Calculations on PbNiCo3O8 (space group C2/m) with r2SCAN+U yield a hole mass (along b) of 0.66 m_e and a hole mass (along c) of 0.83 m_e.
With r2SCAN+rVV10, we obtain for CdC2O4·3H2O (space group P-1) a hole mass (at 5° from [101]) of 3.1 m_e, a hole mass (at 24° from [11−1]) of 8.9 m_e and a hole mass (at 17° from the normal to the ac plane) of 15 m_e.
With r2SCAN meta-GGA, we obtain for HfNF (space group No. 166) a hole mass (in the ab plane) of 0.94 m_e.
With r2SCAN meta-GGA, we obtain for K2Pt(CN)4 (space group Pccn) a hole mass (along c) of 0.28 m_e.